First-principles data

compound & space group & method & specific heat capacity at constant volume cV (T = 298 K) [J g⁻¹ K⁻¹] \\
\hline
BaMgAsF & P4/nmm, #129 & DFT (r2SCAN) & 0.364 \\
BaGe(AsO₄)₂ & C2/m, #12 & DFT (r2SCAN) & 0.441 \\